Calculated properties

- m-phase ZrO2 (P21/c) containing scandium at 6.25% and molybdenum at 3.12% of all cations, σ = 0, single SQS configuration, Zr29Sc2MoO64: r2SCAN+rVV10 average Born effective charge of Sc 4.02 e, average Born effective charge of Zr 5.33 e, average Born effective charge of Mo 6.37 e, average Born effective charge of O -2.64 e
- tetragonal (P42/nmc) ZrO2 with Sc on 3.12% of the cation sites and F on 1.56% of the anion sites, stress-free, one quasi-random Zr31ScO63F cell: r2SCAN+rVV10 average Born effective charge of Sc 4.03 e, average Born effective charge of Zr 5.43 e, average Born effective charge of O -2.71 e, average Born effective charge of F -1.61 e
- wz-GaN with Sc on 25% of all cation sites, added plane by plane to adjacent (0001) layers, no external stress, supercell composition Ga36Sc12N48: r2SCAN+rVV10 average Born effective charge of Sc perpendicular to the c axis 3.20 e, mean Z*_33 of Sc (3 ∥ c) 3.05 e, average Born effective charge of Ga perpendicular to the c axis 2.69 e, mean Z*_33 of Ga (3 ∥ c) 2.82 e, average Born effective charge of N perpendicular to the c axis -2.82 e, mean Z*_33 of N (3 ∥ c) -2.88 e
- tetragonal (P42/nmc) Hf0.75Zr0.25O2 with Sc on 6.25% of the cation sites and compensating vacancies on 1.56% of the O sites, stress-free, one quasi-random Hf23Zr7Sc2O63 cell: r2SCAN+rVV10 average Born effective charge of Sc 3.94 e, average Born effective charge of Hf 5.27 e, average Born effective charge of Zr 5.39 e, average Born effective charge of O -2.65 e
- polar orthorhombic (Pca21) HfO2 with Sc on 6.25% of the cation sites and compensating vacancies on 1.56% of the O sites, (001) film at -2% biaxial strain, one quasi-random Hf30Sc2O63 cell: r2SCAN+rVV10 average Born effective charge of Sc 3.91 e, average Born effective charge of Hf 5.18 e, average Born effective charge of O -2.59 e
- Sc-substituted polar orthorhombic ZrO2 with Sc on 6.25% of cation sites and 1.56% of the O sites vacant to compensate it, (001) film, in-plane biaxial strain +2%, a single quasi-random Zr30Sc2O63 configuration: r2SCAN+rVV10 average Born effective charge of Sc 3.94 e, average Born effective charge of Zr 5.34 e, average Born effective charge of O -2.67 e
- w-AlN:Sc with Sc at 41.7% of cation sites, located in every other (0001) cation plane, no external stress, supercell composition Al28Sc20N48: r2SCAN+rVV10 average Born effective charge of Sc perpendicular to the c axis 3.16 e, mean Z*_33 of Sc (3 ∥ c) 3.07 e, average Born effective charge of Al perpendicular to the c axis 2.62 e, mean Z*_33 of Al (3 ∥ c) 2.78 e, average Born effective charge of N perpendicular to the c axis -2.85 e, mean Z*_33 of N (3 ∥ c) -2.90 e
- Sc-doped monoclinic ZrO2 (P21/c) with Sc on 18.8% of cation sites and charge-compensating vacancies on 4.69% of O sites, σ = 0, single SQS configuration, Zr26Sc6O61: r2SCAN+rVV10 average Born effective charge of Sc 3.91 e, average Born effective charge of Zr 5.18 e, average Born effective charge of O -2.59 e
- t-phase Hf0.5Zr0.5O2 (P42/nmc) with 6.25% Sc (cation-site basis) and 1.56% compensating O vacancies (O-site basis), epitaxial constraint: polar phase (111), biaxial strain -3%, orientation of lowest energy for this phase, 1 SQS, Hf15Zr15Sc2O63: r2SCAN+rVV10 (remark: the tetragonal cell is distorted, and is tetragonal only on average) average Born effective charge of Sc 3.94 e, average Born effective charge of Hf 5.07 e, average Born effective charge of Zr 5.19 e, average Born effective charge of O -2.57 e
- Sc/P co-doped tetragonal HfO2 (P42/nmc) with 9.38% Sc and 9.38% P on the cation sites, σ = 0, single SQS configuration, Hf26Sc3P3O64: r2SCAN+rVV10 (remark: the tetragonal cell is distorted, and is tetragonal only on average; the cell is held, and may deform if free) average Born effective charge of Sc 4.01 e, average Born effective charge of Hf 5.19 e, average Born effective charge of P 4.07 e, average Born effective charge of O -2.49 e
- Sc/Nb co-doped tetragonal HfO2 (P42/nmc) with 3.12% Sc and 3.12% Nb on the cation sites, σ = 0, single SQS configuration, Hf30ScNbO64: r2SCAN+rVV10 average Born effective charge of Sc 4.04 e, average Born effective charge of Hf 5.29 e, average Born effective charge of Nb 6.03 e, average Born effective charge of O -2.64 e
- Sc/Nb co-doped tetragonal ZrO2 (P42/nmc) with 6.25% Sc and 6.25% Nb on the cation sites, σ = 0, single SQS configuration, Zr28Sc2Nb2O64: r2SCAN+rVV10 average Born effective charge of Sc 4.10 e, average Born effective charge of Zr 5.46 e, average Born effective charge of Nb 6.20 e, average Born effective charge of O -2.71 e
- m-phase ZrO2 (P21/c) containing scandium at 9.38% and vanadium at 9.38% of all cations, σ = 0, single SQS configuration, Zr26Sc3V3O64: r2SCAN+rVV10 average Born effective charge of Sc 3.97 e, average Born effective charge of Zr 5.37 e, average Born effective charge of V 5.61 e, average Born effective charge of O -2.63 e
- HfO2 in the tetragonal P42/nmc structure with Sc replacing 6.25% of the cations and F replacing 3.12% of the anions, σ = 0, single SQS configuration, Hf30Sc2O62F2: r2SCAN+rVV10 average Born effective charge of Sc 3.92 e, average Born effective charge of Hf 5.23 e, average Born effective charge of O -2.61 e, average Born effective charge of F -1.57 e
- polar orthorhombic (Pca21) Hf0.5Zr0.5O2 with Sc on 12.5% of the cation sites and compensating vacancies on 3.12% of the O sites, (001) film at -2% biaxial strain, one quasi-random Hf14Zr14Sc4O62 cell: r2SCAN+rVV10 (remark: the polar phase is strongly distorted) average Born effective charge of Sc 3.93 e, average Born effective charge of Hf 5.19 e, average Born effective charge of Zr 5.32 e, average Born effective charge of O -2.63 e
- monoclinic (P21/c) ZrO2 with Sc on 6.25% of the cation sites and Ta on 6.25% of the cation sites, stress-free, one quasi-random Zr28Sc2Ta2O64 cell: r2SCAN+rVV10 average Born effective charge of Sc 4.03 e, average Born effective charge of Zr 5.31 e, average Born effective charge of Ta 6.32 e, average Born effective charge of O -2.65 e
- Pca2₁ Hf0.5Zr0.5O2 with Sc on 12.5% and Ta on 12.5% of the cation sites, σ = 0, single SQS configuration, Hf12Zr12Sc4Ta4O64: r2SCAN+rVV10 average Born effective charge of Sc 4.03 e, average Born effective charge of Hf 5.27 e, average Born effective charge of Zr 5.36 e, average Born effective charge of Ta 6.26 e, average Born effective charge of O -2.64 e
- Sc-doped monoclinic ZrO2 (P21/c) with Sc on 12.5% of cation sites and charge-compensating vacancies on 3.12% of O sites, σ = 0, single SQS configuration, Zr28Sc4O62: r2SCAN+rVV10 average Born effective charge of Sc 3.91 e, average Born effective charge of Zr 5.23 e, average Born effective charge of O -2.61 e
- m-phase HfO2 (P21/c) containing scandium at 6.25% and niobium at 6.25% of all cations, σ = 0, single SQS configuration, Hf28Sc2Nb2O64: r2SCAN+rVV10 average Born effective charge of Sc 3.98 e, average Born effective charge of Hf 5.17 e, average Born effective charge of Nb 6.18 e, average Born effective charge of O -2.58 e